DFT results

orthorhombic SrDy<sub>2</sub>O<sub>4</sub> [Pnma]
functional: r²SCAN
high-frequency dielectric constant: 3.90
ionic permittivity: 15.1
RI: 1.98
birefringence magnitude: 0.051
reflectance R (hν < E<sub>g</sub>): 0.108
electronic polarizability: 12.0 Å³ per formula unit

P [P-3m1]
functional: HSE06
high-frequency dielectric constant: 8.41
RI: 2.90
birefringence magnitude: 0.977
reflectance R (hν < E<sub>g</sub>): 0.237
electronic polarizability: 3.66 Å³ per formula unit
measured: P (black phosphorus, Cmce): size of the birefringence = 0.245 (at 520 nm); P (yellow, I-43m): refractive index = 2.1442 (at 589 nm, 298 K)

Sm4N2S3 [C2/m]
functional: HSE06
high-frequency dielectric constant: 5.76
RI: 2.40
birefringence magnitude: 0.075
reflectance R (hν < E<sub>g</sub>): 0.170
electronic polarizability: 30.1 Å³ per formula unit

orthorhombic WMoSe<sub>4</sub> [Cmm2]
functional: HSE06
high-frequency dielectric constant: 11.7
RI: 3.42
birefringence magnitude: 1.413
reflectance R (hν < E<sub>g</sub>): 0.299
electronic polarizability: 23.5 Å³ per formula unit

orthorhombic magnesium indium oxide [Imma]
functional: r²SCAN
high-frequency dielectric constant: 3.99
ionic permittivity: 6.19
RI: 2.00
birefringence magnitude: 0.030
reflectance R (hν < E<sub>g</sub>): 0.111
electronic polarizability: 10.5 Å³ per formula unit

tetragonal AgIn<sub>4</sub>AlTe<sub>8</sub> [P-42m]
functional: r2SCAN and r2SCAN+rVV10
high-frequency dielectric constant: 8.90
ionic permittivity: 3.04
RI: 2.98
birefringence magnitude: 0.019
reflectance R (hν < E<sub>g</sub>): 0.248
electronic polarizability: 83.1 Å³ per formula unit

rhombohedral Ba<sub>2</sub>Hf<sub>7</sub>O<sub>16</sub> [R-3]
functional: r²SCAN
high-frequency dielectric constant: 4.36
ionic permittivity: 15.2
RI: 2.09
birefringence magnitude: 0.043
reflectance R (hν < E<sub>g</sub>): 0.124
electronic polarizability: 40.8 Å³ per formula unit

orthorhombic La<sub>3</sub>SbO<sub>7</sub> [Cmcm]
functional: HSE06
high-frequency dielectric constant: 3.95
RI: 1.99
birefringence magnitude: 0.029
reflectance R (hν < E<sub>g</sub>): 0.109
electronic polarizability: 19.6 Å³ per formula unit

tetragonal (NH<sub>4</sub>)<sub>2</sub>VO(P<sub>2</sub>O<sub>7</sub>) [P4bm]
functional: r2SCAN+U+rVV10 and HSE06
remark: has imaginary modes
high-frequency dielectric constant: 2.55
RI: 1.60
birefringence magnitude: 0.059
reflectance R (hν < E<sub>g</sub>): 0.053
electronic polarizability: 15.8 Å³ per formula unit
highest LO frequency of the IR-active modes: 3537 cm^-1

monoclinic Ag<sub>2</sub>ZnF<sub>8</sub> [P2<sub>1</sub>/c]
functional: r²SCAN
high-frequency dielectric constant: 3.53
ionic permittivity: 2.64
RI: 1.88
birefringence magnitude: 0.505
reflectance R (hν < E<sub>g</sub>): 0.093
electronic polarizability: 16.1 Å³ per formula unit

orthorhombic calcium zirconate [Cmcm]
functional: r²SCAN
remark: has imaginary modes
high-frequency dielectric constant: 4.25
RI: 2.06
birefringence magnitude: 0.024
reflectance R (hν < E<sub>g</sub>): 0.120
electronic polarizability: 8.13 Å³ per formula unit
highest LO frequency of the IR-active modes: 752 cm^-1
measured: CaZrO3 (orthorhombic perovskite, Pnma): refractive index = 2.05 (at 589 nm, least principal value)

monoclinic KMnGa<sub>2</sub>(PO<sub>4</sub>)<sub>3</sub>·2H<sub>2</sub>O [C2/c]
functional: r2SCAN+U and HSE06
high-frequency dielectric constant: 2.50
ionic permittivity: 6.04
RI: 1.58
birefringence magnitude: 0.020
reflectance R (hν < E<sub>g</sub>): 0.051
electronic polarizability: 23.1 Å³ per formula unit